Simulation summary

AcBeGeH (space group P3m1) was studied in r²SCAN, where its per-atom electron population of the occupied Ge(4p) states equals 2.9, its centroid of the occupied Ge 4p PDOS (E_VBM = 0) equals -1.71 eV, its per-atom electron population of the occupied H(1s) states equals 0.9 and its centroid of the occupied H 1s PDOS (E_VBM = 0) equals -5.14 eV.
Within r2SCAN+rVV10, Ag₂Cl₆F (space group C2/c) is found to have a per-atom electron population of the occupied Ag(4d) states of 9.4, a normalized first moment of the occupied Ag 4d projected density of states about EF of -3.88 eV, a per-atom electron population of the occupied Cl(3p) states of 5.2, a normalized first moment of the occupied Cl 3p projected density of states about EF of -2.43 eV, a per-atom electron population of the occupied F(2p) states of 5.6 and a normalized first moment of the occupied F 2p projected density of states about EF of -3.82 eV.
In₂Ir₄LaGe₄ (space group I4̄2m) was studied in r²SCAN, where its per-atom electron population of the occupied La(5d) states equals 2.1, its normalized first moment of the occupied La 5d projected density of states about EF equals -3.08 eV, its per-atom electron population of the occupied La(4f) states equals 0.2, its normalized first moment of the occupied La 4f projected density of states about EF equals -2.05 eV, its per-atom electron population of the occupied Ir(5d) states equals 8.1 and its normalized first moment of the occupied Ir 5d projected density of states about EF equals -3.32 eV.
Within r²SCAN, CrInSeF₂ (space group P4/mmm) is found to have a per-atom electron population of the occupied In(5s) states of 1.5, a normalized first moment of the occupied In 5s projected density of states about EF of -4.48 eV, a per-atom electron population of the occupied In(5p) states of 0.9, a normalized first moment of the occupied In 5p projected density of states about EF of -4.08 eV, a per-atom electron population of the occupied Cr(3d) states of 4.3 and a normalized first moment of the occupied Cr 3d projected density of states about EF of -2.70 eV.
Within r²SCAN, In₃Pt₂Mg₄ (space group C2/m) is found to have a per-atom electron population of the occupied Pt(5d) states of 9.2, a normalized first moment of the occupied Pt 5d projected density of states about EF of -3.64 eV, a per-atom electron population of the occupied In(5s) states of 1.4, a normalized first moment of the occupied In 5s projected density of states about EF of -5.97 eV, a per-atom electron population of the occupied In(5p) states of 2.8 and a normalized first moment of the occupied In 5p projected density of states about EF of -3.13 eV.
Within r2SCAN+rVV10, GaNiBa (space group C2/m) is found to have a per-atom electron population of the occupied Ba(5p) states of 5.9, a normalized first moment of the occupied Ba 5p projected density of states about EF of -13.98 eV, a per-atom electron population of the occupied Ni(3d) states of 9.0, a normalized first moment of the occupied Ni 3d projected density of states about EF of -1.72 eV, a per-atom electron population of the occupied Ga(4s) states of 1.4 and a normalized first moment of the occupied Ga 4s projected density of states about EF of -6.27 eV.
Zr2B (space group Cmcm) was studied in r²SCAN, where its per-atom electron population of the occupied Zr(4d) states equals 3.0, its normalized first moment of the occupied Zr 4d projected density of states about EF equals -1.49 eV, its per-atom electron population of the occupied B(2p) states equals 2.5 and its normalized first moment of the occupied B 2p projected density of states about EF equals -3.19 eV.
Within r²SCAN, Zn₃Pt₂La (space group C2/m) is found to have a per-atom electron population of the occupied La(5d) states of 2.2, a normalized first moment of the occupied La 5d projected density of states about EF of -2.68 eV, a per-atom electron population of the occupied La(4f) states of 0.2, a normalized first moment of the occupied La 4f projected density of states about EF of -2.14 eV, a per-atom electron population of the occupied Pt(5d) states of 9.2 and a normalized first moment of the occupied Pt 5d projected density of states about EF of -3.42 eV.
Ta₃MgS₆ (space group P6₃22) was studied in r²SCAN, where its per-atom electron population of the occupied Ta(5d) states equals 4.0, its per-atom electron population of the occupied S(3p) states equals 4.6 and its normalized first moment of the occupied S 3p projected density of states about EF equals -3.95 eV.
Within r2SCAN+U, YPu2F11 (space group Ibam) is found to have a per-atom electron population of the occupied Y(4d) states of 0.9, a centroid of the occupied Y 4d PDOS (E_VBM = 0) of -3.39 eV, a per-atom electron population of the occupied Pu(6d) states of 1.1, a centroid of the occupied Pu 6d PDOS (E_VBM = 0) of -3.51 eV, a per-atom electron population of the occupied Pu(5f) states of 4.5 and a centroid of the occupied Pu 5f PDOS (E_VBM = 0) of -1.07 eV.
MgMn₅TiP₆O₂₄ (space group P1) was studied in r2SCAN+U, where its per-atom electron population of the occupied O(2p) states equals 5.1 and its centroid of the occupied O 2p PDOS (E_VBM = 0) equals -4.36 eV.
Within r²SCAN, Ag₂Rh₂Mg₃ (space group Cmmm) is found to have a per-atom electron population of the occupied Rh(4d) states of 8.9, a normalized first moment of the occupied Rh 4d projected density of states about EF of -1.87 eV, a per-atom electron population of the occupied Ag(4d) states of 9.9 and a normalized first moment of the occupied Ag 4d projected density of states about EF of -4.94 eV.
ThCr2Si2-type Co₂NpSi₂ was studied in r²SCAN, where its per-atom electron population of the occupied Np(6d) states equals 2.8, its normalized first moment of the occupied Np 6d projected density of states about EF equals -3.25 eV, its per-atom electron population of the occupied Np(5f) states equals 4.0, its normalized first moment of the occupied Np 5f projected density of states about EF equals -0.67 eV, its per-atom electron population of the occupied Co(3d) states equals 8.0 and its normalized first moment of the occupied Co 3d projected density of states about EF equals -2.03 eV.
Within r²SCAN, PON (phosphorus oxynitride) (space group Cc) is found to have a per-atom electron population of the occupied P(3p) states of 1.3, a centroid of the occupied P 3p PDOS (E_VBM = 0) of -7.32 eV, a per-atom electron population of the occupied O(2p) states of 4.8, a centroid of the occupied O 2p PDOS (E_VBM = 0) of -5.14 eV, a per-atom electron population of the occupied N(2p) states of 4.4 and a centroid of the occupied N 2p PDOS (E_VBM = 0) of -2.96 eV.
Al₂GaY (space group Cmcm) was studied in r²SCAN, where its per-atom electron population of the occupied Al(3p) states equals 2.1 and its normalized first moment of the occupied Al 3p projected density of states about EF equals -2.95 eV.
Within r2SCAN+rVV10, Na4GeSe4·14H2O (space group C2) is found to have a per-atom electron population of the occupied H(1s) states of 0.4, a centroid of the occupied H 1s PDOS (E_VBM = 0) of -7.84 eV, a per-atom electron population of the occupied Se(4p) states of 4.8 and a centroid of the occupied Se 4p PDOS (E_VBM = 0) of -0.92 eV.
Within r²SCAN, Nb₂LaN₃ (space group Immm) is found to have a per-atom electron population of the occupied La(5d) states of 1.6, a normalized first moment of the occupied La 5d projected density of states about EF of -3.56 eV, a per-atom electron population of the occupied La(4f) states of 0.3, a normalized first moment of the occupied La 4f projected density of states about EF of -2.53 eV, a per-atom electron population of the occupied Nb(4d) states of 3.4 and a normalized first moment of the occupied Nb 4d projected density of states about EF of -3.88 eV.
AcOF (actinium oxyfluoride) (space group R3̄m) was studied in r²SCAN, where its per-atom electron population of the occupied F(2p) states equals 5.5 and its centroid of the occupied F 2p PDOS (E_VBM = 0) equals -4.03 eV.
Within r²SCAN, OsCrBaO₆ (space group P312) is found to have a per-atom electron population of the occupied Ba(5p) states of 5.9, a centroid of the occupied Ba 5p PDOS (E_VBM = 0) of -11.81 eV, a per-atom electron population of the occupied Cr(3d) states of 4.0, a centroid of the occupied Cr 3d PDOS (E_VBM = 0) of -2.94 eV, a per-atom electron population of the occupied Os(5d) states of 4.9 and a centroid of the occupied Os 5d PDOS (E_VBM = 0) of -5.95 eV.
Within r²SCAN, RhHoSi (space group Pnma) is found to have a per-atom electron population of the occupied Ho(5d) states of 2.2, a normalized first moment of the occupied Ho 5d projected density of states about EF of -2.72 eV, a per-atom electron population of the occupied Rh(4d) states of 8.3, a normalized first moment of the occupied Rh 4d projected density of states about EF of -3.02 eV, a per-atom electron population of the occupied Si(3p) states of 2.9 and a normalized first moment of the occupied Si 3p projected density of states about EF of -3.28 eV.
RhZr₄Sc (space group C2/m) was studied in r²SCAN, where its per-atom electron population of the occupied Sc(3d) states equals 1.7, its normalized first moment of the occupied Sc 3d projected density of states about EF equals -1.43 eV, its per-atom electron population of the occupied Zr(4d) states equals 3.1, its normalized first moment of the occupied Zr 4d projected density of states about EF equals -1.66 eV, its per-atom electron population of the occupied Rh(4d) states equals 8.3 and its normalized first moment of the occupied Rh 4d projected density of states about EF equals -3.14 eV.
Within r²SCAN, Ga₂NiLa (space group R3̄m) is found to have a per-atom electron population of the occupied La(5d) states of 2.1, a normalized first moment of the occupied La 5d projected density of states about EF of -1.73 eV, a per-atom electron population of the occupied La(4f) states of 0.1, a normalized first moment of the occupied La 4f projected density of states about EF of -1.35 eV, a per-atom electron population of the occupied Ni(3d) states of 8.8 and a normalized first moment of the occupied Ni 3d projected density of states about EF of -1.74 eV.
Mg14CdZnO16 (space group P4/mmm) was studied in r²SCAN, where its per-atom electron population of the occupied Cd(4d) states equals 9.9, its centroid of the occupied Cd 4d PDOS (E_VBM = 0) equals -6.91 eV, its per-atom electron population of the occupied Zn(3d) states equals 9.9, its centroid of the occupied Zn 3d PDOS (E_VBM = 0) equals -4.96 eV, its per-atom electron population of the occupied O(2p) states equals 5.5 and its centroid of the occupied O 2p PDOS (E_VBM = 0) equals -2.86 eV.
Within r²SCAN, CoYbC₂ (space group Amm2) is found to have a per-atom electron population of the occupied Yb(5d) states of 1.9, a normalized first moment of the occupied Yb 5d projected density of states about EF of -4.57 eV, a per-atom electron population of the occupied Yb(4f) states of 13.5, a normalized first moment of the occupied Yb 4f projected density of states about EF of -1.03 eV, a per-atom electron population of the occupied Co(3d) states of 7.7 and a normalized first moment of the occupied Co 3d projected density of states about EF of -1.97 eV.
Within r²SCAN, InYGe (space group Cmcm) is found to have a per-atom electron population of the occupied Y(4d) states of 2.1, a normalized first moment of the occupied Y 4d projected density of states about EF of -2.32 eV, a per-atom electron population of the occupied In(5s) states of 1.1, a normalized first moment of the occupied In 5s projected density of states about EF of -5.82 eV, a per-atom electron population of the occupied In(5p) states of 2.0 and a normalized first moment of the occupied In 5p projected density of states about EF of -3.78 eV.
Within r²SCAN, LaAg3F12 (space group R-3c) is found to have a per-atom electron population of the occupied Ag(4d) states of 8.9, a centroid of the occupied Ag 4d PDOS (E_VBM = 0) of -2.86 eV, a per-atom electron population of the occupied La(5d) states of 0.8, a centroid of the occupied La 5d PDOS (E_VBM = 0) of -2.74 eV, a per-atom electron population of the occupied La(4f) states of 0.2 and a centroid of the occupied La 4f PDOS (E_VBM = 0) of -1.96 eV.
Within r²SCAN, Zn₄CuSr₂Si₃ (space group P4̄m2) is found to have a per-atom electron population of the occupied Cu(3d) states of 9.8, a normalized first moment of the occupied Cu 3d projected density of states about EF of -2.91 eV, a per-atom electron population of the occupied Zn(3d) states of 10, a normalized first moment of the occupied Zn 3d projected density of states about EF of -7.65 eV, a per-atom electron population of the occupied Si(3p) states of 4.0 and a normalized first moment of the occupied Si 3p projected density of states about EF of -2.78 eV.
Within r2SCAN+rVV10, U₂AcCs₃S₉ (space group P3̄m1) is found to have a per-atom electron population of the occupied Cs(5p) states of 6.0, a centroid of the occupied Cs 5p PDOS (E_VBM = 0) of -7.46 eV, a per-atom electron population of the occupied Ac(6d) states of 1.9, a per-atom electron population of the occupied Ac(5f) states of 0.5, a centroid of the occupied Ac 5f PDOS (E_VBM = 0) of -2.53 eV and a per-atom electron population of the occupied U(6d) states of 2.9.
Within r2SCAN+rVV10, C12H12O3 (space group P-1) is found to have a per-atom electron population of the occupied C(2p) states of 2.8, a centroid of the occupied C 2p PDOS (E_VBM = 0) of -5.07 eV, a per-atom electron population of the occupied H(1s) states of 0.7, a centroid of the occupied H 1s PDOS (E_VBM = 0) of -5.58 eV, a per-atom electron population of the occupied O(2p) states of 4.6 and a centroid of the occupied O 2p PDOS (E_VBM = 0) of -4.19 eV.
In₂Pt₂IrSc₅ (space group P4/mbm) was studied in r²SCAN, where its per-atom electron population of the occupied Sc(3d) states equals 1.8, its normalized first moment of the occupied Sc 3d projected density of states about EF equals -2.41 eV, its per-atom electron population of the occupied Ir(5d) states equals 8.1, its normalized first moment of the occupied Ir 5d projected density of states about EF equals -2.99 eV, its per-atom electron population of the occupied Pt(5d) states equals 9.0 and its normalized first moment of the occupied Pt 5d projected density of states about EF equals -4.01 eV.
AlCo₆Ge (space group P4/mmm) was studied in r²SCAN, where its per-atom electron population of the occupied Co(3d) states equals 7.8, its normalized first moment of the occupied Co 3d projected density of states about EF equals -2.69 eV, its per-atom electron population of the occupied Al(3p) states equals 2.7, its normalized first moment of the occupied Al 3p projected density of states about EF equals -4.15 eV, its per-atom electron population of the occupied Ge(4s) states equals 1.4 and its normalized first moment of the occupied Ge 4s projected density of states about EF equals -10.16 eV.
Within r²SCAN, RuVAs (space group Pnma) is found to have a per-atom electron population of the occupied V(3d) states of 3.9, a normalized first moment of the occupied V 3d projected density of states about EF of -1.60 eV, a per-atom electron population of the occupied Ru(4d) states of 7.3, a normalized first moment of the occupied Ru 4d projected density of states about EF of -2.77 eV, a per-atom electron population of the occupied As(4s) states of 1.5 and a normalized first moment of the occupied As 4s projected density of states about EF of -12.55 eV.